Computed values

compound, space group, case, method, remark, result
ZrRu2Si2, I4/mmm, "(100) surface, 6.1 Å film", r2SCAN+SOC, -, D(E) averaged from about 0.2 eV below to about 0.2 eV above E_F 0.608 states/eV per atom
VMo₃ intermetallic, Immm, -, LDA, doubtful: it includes the strain energy of another functional's geometry, E_f -0.09 eV per atom
ordered Cu₂Zn₀.₅Cd₀.₅GeS₂Te₂, P1, -, PBEsol, -, absorption edge at α = 10 μm⁻¹ 1.069 eV; optical reflectance for 589 nm light 31.30 %; refractive index n (λ = 589 nm) 3.258; Im(ñ) at 589 nm 0.916; refractive index n (λ = 193 nm) 1.773; Im(ñ) at 193 nm 2.129
ordered CsMg₀.₅Cd₀.₅Sb₀.₅As₀.₅, I2₁2₁2₁, -, TPSS, -, calculated E_g 0.52 eV
La4MgIn3, R-3m, -, mBEEF, -, D(E) averaged from about 0.4 eV below to about 0.4 eV above E_F 0.759 states/eV per atom
PdAu₄ intermetallic, I4/m, -, PBEsol, -, atomic volume 16.7 Å^3/atom
Al8As3Sb5, Pm, -, HSE06, -, calculated largest gap near E_F 1.403 eV; calculated electronic gap between occupied and empty levels 1.403 eV
ZnHgGe2P3As, P1, -, LDA, -, alloy formation enthalpy from the C2 parent compounds Hg₂Ge₂P₃As and Zn₂Ge₂P₃As 6.187 meV per atom